Within DFT (PBEsol), randomly distributed Si_Al substitutional defects in IrAl (Pm-3m, no. 221) (concentration 24% on the aluminum sublattice, 11.8 per 100 sites overall) (remark: a cell changed shape, which a film might not allow) is found to have a shortest distance from Si to the nearest Si of 2.88 Å, a shortest distance from Si to the nearest Al of 2.77 Å, a shortest distance from Si to the nearest Ir of 2.43 Å, a shortest distance from Al to the nearest Al of 2.69 Å, a shortest distance from Al to the nearest Ir of 2.50 Å and a shortest distance from Ir to the nearest Ir of 2.76 Å.